Cl-covered Si(110), neutral C atom on Si's site, 1.25 nm² cell / r2SCAN+rVV10 (remark: includes the strain of a crowded layer) / average bond length between C in the outermost atomic layer and its host neighbors 1.94 Å / bond length averaged over all bonds from a second-atomic-layer C atom to the host lattice 1.97 Å / mean distance from C in the third atomic layer to its bonded host neighbours 1.99 Å / mean length of the C atom's bonds to the host (in the fourth atomic layer) 2.01 Å / mean distance from carbon in the sixth atomic layer to its bonded host neighbours 2.01 Å